α-cristobalite SiO2(101) at a hydroxyl coverage of 4.9 nm⁻² (one OH per silanol Si), reaction OH* + EtOH → OEt* + H2O (surface group's replacement), 1.63 nm² cell | HSE06-D3(BJ)//r2SCAN+rVV10 with a ωB97M-V cluster correction (remark: not checked against measurements) | pre-reaction adsorption energy (negative = energetically favorable) -0.84 eV | reaction energy with reactants and products at infinite separation -0.08 eV | reaction energy from isolated reactants to adsorbed products (before desorption) -0.82 eV | desorption energy E_des of the gaseous product 0.74 eV
RuSi in Pm-3m, molybdenum diffusing by the vacancy mechanism, on Si's site, paired with a vacancy of Si | RPBE on r2SCAN geometries (remark: the same calculation in r2SCAN missed its lab check; an upper bound) | Q at fixed vacancy concentration 2.64 eV
isolated Au_ad on Ti(0001) (biaxial tension, ε = 1.5%) | RPBE (remark: not checked against measurements) | lowest hopping diffusion barrier 0.108 eV
hydroxylated HfO2 (monoclinic) (-111), 2.3 terminal + 2.3 bridging OH/nm^2, reaction O-H* + NiCp2 → O-Ni(C5H5)* + CpH (first ligand exchange), 1.31 nm² cell | transition-state theory on HSE06-D3(BJ)//r2SCAN+rVV10 (remark: r2SCAN+rVV10 missed its lab check on barriers; a higher saddle may lie on the way; a spin crossing wasn't calculated; the saddle may be that of another motion) | log10[k(100 °C)/s⁻¹], starting from an intermediate -3.2 | log10[k(200 °C)/s⁻¹], starting from an intermediate 0.4 | log10[k(300 °C)/s⁻¹], starting from an intermediate 2.7 | log10[k(400 °C)/s⁻¹], starting from an intermediate 4.4
diamond cubic Si in Fd-3m, Sn on Si's site next to interstitial Co, charge +1, spin 1, about C2v symmetry, nucleus: Sn with 4 Si at 2.52 to 2.57 Å and 1 Co at 2.85 Å, part of the defect, 2.85 Å from the atom with the most spin | PBEsol on HSE06 geometries (remark: rough, as it's sensitive to the k-mesh; the isotropic part lacks core polarization) | a_iso(¹¹⁹Sn) -21.1 MHz | axial component b of the tin-119 hyperfine tensor (A∥ = A_iso + 2b) 3.53 MHz
reaction NiCp(NO)* → Ni(cyclo[CCHCHCHCH])(NO)* + H* on Si-terminated NiSi2(111) precovered with 5.2 I per nm², 1.15 nm² cell | harmonic transition-state theory on rev-vdW-DF2 (remark: this method missed its lab check on clean surfaces' barriers; an adsorbed state may be short-lived; may be too fast, as any rise to the separated fragments isn't counted) | base-10 logarithm of the forward reaction rate constant in s⁻¹ at 200 °C 1.8 | base-10 logarithm of the forward reaction rate constant in s⁻¹ at 300 °C 3.9 | base-10 logarithm of the forward reaction rate constant in s⁻¹ at 400 °C 5.4
rutile GeO2, mercury at the germanium position (Hg_Ge), charge 0, spin 1, about D2h symmetry, nucleus: O with 3 Ge at 1.87 to 1.89 Å, 4.37 Å from the atom with the most spin, mean of 2 alike | PBEsol on HSE06 geometries | ¹⁷O hyperfine coupling (A_xx + A_yy + A_zz)/3 -7.77 MHz | ¹⁷O dipolar hyperfine coupling T (A∥ = a_iso + 2T) -2.78 MHz | oxygen-17 quadrupole coupling constant (QCC) 7.83 MHz | spin-up minus spin-down electron count in the atom's Voronoi cell 0.032 electrons
amorphous Ga-Zn oxide (Ga:Zn = 1:5), Zn atom (neighbours O at 1.88, 1.89 and 1.94 Å; nearest metal Zn at 2.80 Å; 2.35 Å from the defect) at an O vacancy (charge +2; the missing O was bonded to 1 Ga and 3 Zn; nearest metals Zn at 1.8 Å, Zn at 2.1 Å, Zn at 2.3 Å, Ga at 2.5 Å and Zn at 3.2 Å) | r2SCAN ΔSCF (remark: not checked against measurements; a learned potential made the glass; without the cell's charged background, about 0.2 eV higher per unit of positive charge) | Zn 2p XPS binding energy shift vs. the mean over Zn atoms in the defect-free film 0.85 eV
adsorbate-free Ru(0001), band of the symmetric B-Cl stretch of Cl bonded to B and Ru (mixed with the Ru-B stretch of B bonded to two Cl and three Ru; one mode per cell) at the reacting site after the step BCl3 → BCl2* + Cl*, 1.0 nm² cell | PBEsol (remark: the product may have lower forms) | mean length of the bonds involved in the stretch 1.876 Å
near-interface Si dangling bond with three O back-bonds at SiO2/Si-strained Si0.75Ge0.25(110), 4.3 Å into the amorphous SiO2 from interface 2, total charge 0, reaction: Si-H + HCl → Si-Cl + H2 | HSE06 (remark: one path at one site in one model; an end point may not be fully relaxed; the reactants have a lower arrangement; not checked against measurements) | reactant-state energy measured from the neutral passivated site and a gas-phase HCl molecule at infinite separation 1.28 eV
amorphous In-Zn-O with In:Zn = 1:2, In atom (bonded to 6 O; 2.57 Å from the defect) at interstitial H (charge +1; as a hydroxyl; nearest metals Zn at 2.2 Å, Zn at 2.5 Å, In at 2.6 Å, In at 2.6 Å and In at 2.8 Å) | r²SCAN (remark: not checked against measurements; a learned potential made the glass; without the cell's charged background, about 0.2 eV higher per unit of positive charge; with the core hole its sign may differ) | ΔE_B(In 1s, initial state) with respect to the pristine-film In average 0.00 eV | In 1s BE shift (initial state only, same atom, defective minus pristine) 0.13 eV
single oxygen vacancy near the interface between (100)-oriented orthorhombic Hf0.5Zr0.5O2 and the amorphous SiO2 beneath it, 0.3 Å into the orthorhombic Hf0.5Zr0.5O2 from interface 2 | TASK (remark: one site in one model; shallow levels aren't counted; the defect moves or rebonds away from this site; a charge that is stable in HSE06 wasn't tried in r2SCAN) | preferred charge state with E_F at the top of the valence band of orthorhombic Hf0.5Zr0.5O2 2 e | thermodynamically stable charge state at E_F = E_CBM of orthorhombic Hf0.5Zr0.5O2 -2 e
wet-etch step in which HF in water breaks the W-O bond of the WO3 cluster model WO2(OH)-OWO2OH, 1 further explicit water, etchant at 1 mol/L, a path on which the metal first binds the new group | ωB97M-V/SMD//B3LYP-D4 (remark: this method missed its lab check; the vibrations don't confirm a saddle; includes the metal's uptake of water; the metal may hold too few waters; forms with a further bridge, which can be much lower, were left out) | E_el(TS2, W–O cleavage) − E_el(separated reactants) -51.0 kJ/mol
amorphous SiO2 containing one OH for every six silicon atoms (simulated as Si36O75H6), reaction Si-O + HBr → Si-Br + H-O of one molecule with one Si-O bond, at one 1.61 Å bond picked for a low product, with the attacked Si bonded to 4 O, and the leaving O to 2 Si at an angle of 141° to the bond | PBE0-D3(BJ) on r2SCAN+rVV10 geometries (remark: the glass is a bond-switching model) | theoretical zone-centre energy gap of the cell prior to the molecule's arrival 8.18 eV | theoretical E_g (supercell, Γ, pre-reaction complex) 6.80 eV | theoretical E_LUMO − E_HOMO at Γ for the TS cell 6.08 eV | theoretical cell bandgap at the Γ point after the reaction 7.28 eV
Zn2SnO4 (P4122) with 12.5% Ta substitution for Sn (1.5×10²¹ cm⁻³), periodic array of neutral dopants, at the undoped r2SCAN lattice, no spin-orbit coupling | HSE06 on r2SCAN geometries (remark: this method missed its lab check) | theoretical ΔE_g (undoped host, same electron density, jellium background) -0.165 eV | optical band gap widening (undoped host, same electron concentration, jellium background) 1.274 eV | optical mass m_opt with the donors replaced by host atoms and jellium at the same free-electron count 0.440 m0 | unscreened plasma frequency of the undoped host with the same number of electrons in a jellium background 2.20 eV
W-segregated Cu(111)/Ti(0001) coincidence interface, substituting on the most compressed Cu site, one solute atom per 0.66 nm², matched at 4:3 surface cells, rotated by 30°, Ti strained by -0.6% and -0.6% | r²SCAN (remark: not checked against measurements; an idealized interface, with no sites tried inside the Ti) | ΔE_seg (bulk Cu substitutional reference, negative = exothermic segregation) -0.12 eV
amorphous Al2O3 between Mo(110) electrodes with 6.2 more O per nm², O atom (bonded to 4 Al at 1.79 to 2.27 Å; 3.5 Å from the defect's centre; 3.5 Å into the amorphous Al2O3 from the electrode's outer plane) at N on O's site (1.0 Å outside the electrode's outer plane) in a stack | PBEsol ΔSCF on r2SCAN geometries (remark: atoms' shifts narrowly missed their lab check; one small model of the interface; the stack has a lower, rebuilt form; includes a wider rearrangement of the stack; atoms move off their sites; the oxide's binding energies are probably too high) | Fermi-level-referenced O 1s binding energy (calibrated with one measured line) 532.03 eV
amorphous Ga-Zn-O with Ga:Zn = 1:1, O atom (bonded to 2 Ga and 2 Zn; 3.47 Å from the defect) at an O vacancy holding two H (charge 0; as two H on metals; the missing O was bonded to 2 Ga and 1 Zn; nearest metals Ga at 1.8 Å, Ga at 1.9 Å, Zn at 2.4 Å, Zn at 2.6 Å and Ga at 3.4 Å) | HSE06 on r2SCAN geometries (remark: such values missed their lab check; a learned potential made the glass; includes a lasting rearrangement of the glass; the sign means little, as η is near 1) | ¹⁷O quadrupolar coupling constant C_Q 3.15 MHz
AlN, scandium–nitrogen complex (Sc_Al–N_i), charge +2, C1 but nearly Cs symmetry | r²SCAN | N–N bond length at the defect 1.188 Å | net μ_spin 1 Bohr magnetons
monoclinic ZrO2 in P2_1/c, tellurium at the oxygen position (Te_O), charge +1, spin 1/2, on the O site with 3 Zr at a mean 2.09 Å, about C1 symmetry, nucleus: Zr with 6 O at 2.04 to 2.31 Å and 1 Te at 2.71 Å, 2.71 Å from the atom with the most spin | HSE06 (remark: this charge is never the stable one; the sign means little, as η is near 1) | C_Q(⁹¹Zr) 25.8 MHz | quadrupole asymmetry parameter 0.93
B solute at a Σ27 [1-10](115) symmetric tilt GB in FCC Cu, one solute atom per 1.00 nm² | r²SCAN (remark: only its sign was checked against measurements) | Rice-Wang strengthening energy per solute atom (positive = strengthening, negative = embrittling), solute in its most stable site on either fracture surface -0.01 eV | solute-induced change in work of separation, with the solute at its most stable site on either fracture surface 0.00 J/m^2
amorphous indium gallium zinc oxide with an atomic ratio of In:Ga:Zn = 2:1:3, O atom (neighbours Zn at 1.91 Å (which has 4 O), Ga at 1.91 Å (4 O), Zn at 1.96 Å (4 O), In at 2.26 Å (6 O); 2.78 Å from the defect) at an O vacancy (charge 0; the missing O was bonded to 2 In and 1 Zn; nearest metals In at 2.0 Å, Zn at 2.3 Å, In at 2.6 Å, Zn at 2.6 Å and In at 3.0 Å) | r²SCAN (remark: such values missed their lab check; a learned potential made the glass; it may ionize in a larger cell) | ¹⁷O quadrupolar coupling constant C_Q -2.21 MHz | η (EFG) 0.60
amorphous In-Zn oxide (In:Zn = 5:1), O atom (bonded to 4 In at 2.19 to 2.34 Å), defect-free, quenched sample 4 | HSE06 on r2SCAN geometries (remark: such values missed their lab check; a learned potential made the glass) | ¹⁷O quadrupolar coupling constant C_Q 2.17 MHz
W in Im-3m, ordered alloy formed by replacing 1 out of every 16 W atoms with Rh, neutral W15Rh cell of symmetry Pm-3m, in tension along [100], other stresses relaxed | r²SCAN | interatomic distance for the most elongated W–W neighbor pair under 0% tensile strain 3.180 Å | interatomic distance for the most elongated W–W neighbor pair under 1% tensile strain 3.213 Å | interatomic distance for the most elongated W–W neighbor pair under 2.5% tensile strain 3.264 Å | interatomic distance for the most elongated W–W neighbor pair under 5% tensile strain 3.349 Å | interatomic distance for the most elongated W–W neighbor pair under 7.5% tensile strain 3.435 Å | interatomic distance for the most elongated W–W neighbor pair under 10% tensile strain 3.529 Å